Calculated properties

r²SCAN-D4//ωB97X-D3(BJ) gives gaseous n-C3F7OCF=CF2 (name: perfluoro(propyl vinyl ether)) an adiabatic ionization energy of 9.10 eV.
ωB97M-V//ωB97X-D3(BJ) gives gaseous Mg (name: magnesium atom) (remark: not checked against measurements) an adiabatic ionization energy of 7.69 eV.
ωB97M-V//ωB97X-D3(BJ) predicts that gaseous CF2CHO (remark: not checked against measurements) has an adiabatic ionization energy of 9.16 eV.
B2GP-PLYP-D3(BJ)//ωB97X-D3(BJ) predicts that gaseous GaCl2(NMe2) (name: dichloro(dimethylamido)gallium) (remark: not checked against measurements) has an adiabatic ionization energy of 8.39 eV, an EA_adiab of 1.12 eV and an anion vertical detachment energy of 2.22 eV.